Simulation summary

cleavage of the Si–O bond by H3PO4 in water for the Si(OH)3-OSi(OH)3 cluster model of SiO2, associative alternative to the lowest reaction path identified, at 1 M etchant with 3 more explicit waters / ωB97M-V/SMD//B3LYP-D4 (remark: this method missed its lab check) / Gibbs energy barrier at 25 °C (largest rise from the reactants or any minimum reached first) 77.4 kJ/mol
the aqueous cleavage of the Si-F bond of SiH(SiH3)2-F (a cluster model of silicon after a halogen's etch) by OH⁻, 3 further explicit waters, etchant at 1 mol/L, associative path / PBE0-D3(BJ)/SMD//B3LYP-D4 (remark: this method missed its lab check; rough, as its top isn't a saddle) / Gibbs energy barrier at 25 °C (largest rise from the reactants or any minimum reached first) 38.0 kJ/mol / log10 of the Eyring rate per bond in s⁻¹ (25 °C, 1 mol/L of etchant) 6.1